DFT results

Q: What does EAM (force field) give for the (001) face of monoclinic Au<sub>5</sub>Ag<sub>2</sub> intermetallic in No. 15 (7.5 Å thick film)?
A: The surface energy is 1.17 J/m².

Task: estimate the SevenNet-0 (machine-learned potential) result for the (110) surface of TaMo2 in P4/mmm (4.5 Å film).
Answer: surface energy 2.21 J/m²

Q: What does LDA give for the (110) face of cubic YZrZn<sub>2</sub> intermetallic in No. 225 (9.6 Å thick film) (remark: doubtful: it includes the strain energy of another functional's geometry)?
A: The surface energy is 1.49 J/m².

Task: estimate the r2SCAN result for the (001) face of cubic TlCl (thallium chloride) in No. 225 (9.5 Å thick film).
Answer: surface energy 0.11 J/m²

Task: estimate the PBEsol result for the (101) face of tetragonal Ti<sub>5</sub>In<sub>4</sub>Al intermetallic in No. 123 (8.7 Å thick film).
Answer: surface energy 1.73 J/m²

Q: What does vdW-DF2 give for the (010) face of orthorhombic CdZn<sub>2</sub>Te<sub>3</sub> (cadmium zinc telluride) in No. 44 (6.6 Å thick film) (remark: doubtful: it includes the strain energy of another functional's geometry)?
A: The surface energy is 0.27 J/m².

Q: What does r2SCAN give for the (010) face of monoclinic Mg<sub>2</sub>TaN<sub>3</sub> (magnesium tantalum nitride) in No. 12 (13.9 Å thick film)?
A: The surface energy is 3.33 J/m².

Q: What does r²SCAN+SOC give for the (100) face of tetragonal ZrGa<sub>2</sub>Al intermetallic in No. 119 (3.9 Å thick film)?
A: The surface energy is 1.66 J/m².

Q: What does MACE-MPA-0 (machine-learned potential) give for the (110) surface of TiMnPtAl in F-43m (8.5 Å film)?
A: The surface energy is 1.78 J/m².

Task: estimate the HISS result for the (111) surface of RhIn2 in Fm-3m (3.6 Å film) (remark: doubtful: it includes the strain energy of another functional's geometry).
Answer: surface energy 0.96 J/m²

Q: What does PBEsol give for a (111)-oriented cubic Mg<sub>8</sub>SiSn<sub>3</sub> surface in No. 221 (11.5 Å thick film)?
A: The surface energy is 0.54 J/m².

Task: estimate the MACE-MPA-0 (machine-learned potential) result for the (10-10) surface of FeCo5 in P-62m (3.7 Å film).
Answer: surface energy 2.57 J/m²

Task: estimate the SOGGA result for RbNiInCl6 (11-20) in P312 (9.5 Å film) (remark: doubtful: it includes the strain energy of another functional's geometry).
Answer: surface energy 0.23 J/m²

Q: What does HSE06 give for the (010) face of orthorhombic NbW intermetallic in No. 65 (6.8 Å thick film) (remark: doubtful: it includes the strain energy of another functional's geometry)?
A: The surface energy is 3.10 J/m².

Q: What does SevenNet-l3i5 (machine-learned potential) give for a (100)-oriented orthorhombic K<sub>3</sub>H<sub>2</sub>F surface in No. 71 (3.9 Å thick film)?
A: The surface energy is 0.27 J/m².

Q: What does MACE-MPA-0 (machine-learned potential) give for the (100) surface of Ga2O3 in Pbcn (7.4 Å film)?
A: The surface energy is 1.08 J/m².

Q: What does PET-OMat-S (machine-learned potential) give for the (10-10) surface of Mg6PtAg2 in P-3m1 (16.2 Å film) (remark: doubtful: the cells may differ in a second way, such as a distortion that only some of them made, so their differences needn't come from the stated change)?
A: The surface energy is 0.78 J/m².

Task: estimate the r²SCAN+rVV10 result for the (100) face of orthorhombic ScTaO<sub>4</sub> (scandium tantalate) in No. 31 (7.8 Å thick film) (remark: doubtful: it includes the strain energy of another functional's geometry).
Answer: surface energy 0.67 J/m²

Q: What does HSE06 give for the (110) face of cubic YAgCuIn intermetallic in No. 216 (9.5 Å thick film) (remark: doubtful: it includes the strain energy of another functional's geometry)?
A: The surface energy is 1.19 J/m².

Task: estimate the HSE06 result for the (110) surface of TaNbMoMn in P4mm (11.0 Å film) (remark: doubtful: it includes the strain energy of another functional's geometry).
Answer: surface energy 3.03 J/m²

Task: estimate the r²SCAN+SOC result for the (100) surface of PdZrAs2 in P4/nmm (13.5 Å film) (remark: doubtful: it includes the strain energy of another functional's geometry).
Answer: surface energy 1.29 J/m²

Task: estimate the HSE12 result for the (11-20) face of rhombohedral KGdTe<sub>2</sub> (potassium gadolinium telluride) in No. 166 (8.9 Å thick film) (remark: doubtful: it includes the strain energy of another functional's geometry).
Answer: surface energy 0.47 J/m²

Q: What does PBEsol give for a (001)-oriented scheelite-type sodium perrhenate surface (5.8 Å thick film)?
A: The surface energy is 0.18 J/m².

Task: estimate the r2SCAN result for a (10-10)-oriented D019 WIr<sub>3</sub> surface in No. 194 (4.8 Å thick film).
Answer: surface energy 3.11 J/m²